Computed values

When HfSi in Cmmm is calculated with r2SCAN, the D(E) averaged from about 0.2 eV below to about 0.2 eV above E_F is 0.423 states/eV per atom and the avg. Fermi velocity v_F is 5.419 10⁵ m/s.